Computed values

Crystal & Space group & Theory & Remark & Result \\
\hline
SrNi$_3$Ga$_2$ & No. 191 & r²SCAN & - & bulk modulus B$_0$ 111 GPa \\
CoSb(PO$_4$)$_2$ & No. 2 & r²SCAN+U+rVV10 & the magnetic order is undecided & net magnetization 0.12 μ_B/atom \\
Pb2MgUO6 & P21/c & r²SCAN & - & bulk modulus B$_0$ 85 GPa \\
WRu$_2$ & No. 141 & r²SCAN+rVV10 & - & net magnetization 0.00 μ_B/atom \\